First-principles data

Task: estimate the sX-LDA result for the (11-20) face of AuBa2O2I (R-3m) (6.5 Å film).
Answer: EA 2.01 eV

Task: estimate the r²SCAN result for a Sb-on-Ca substitution in a sheet of CaFAt (1 in 8) (remark: doubtful).
Answer: EA 4.09 eV

Q: What does optB86b-vdW give for the (11-20) face of ordered GeS0.5Te0.5 (R3m) (4.0 Å film)?
A: The EA is 4.09 eV.

Q: What does r²SCAN give for the (10-10) face of KCoCl3 (potassium cobalt chloride) (P63/mmc) (17.7 Å film)?
A: The EA is 3.97 eV.

Q: What does HSE give for the (010) face of In2Cs2As2O (C2/m) (10.8 Å film)?
A: The EA is 2.63 eV.

Task: estimate the HISS+SOC result for the (101) face of MgBaPF (P4/nmm) (7.8 Å film).
Answer: EA 2.62 eV

Q: What does HISS+SOC give for the (100) face of BaZnO2 (barium zinc oxide) (Pnma) (9.0 Å film)?
A: The EA is 1.45 eV.

Q: What does r²SCAN+rVV10 give for a two-dimensional crystal of ZnSnSSe (P3m1) (3 layers) (remark: doubtful)?
A: The EA is 3.91 eV.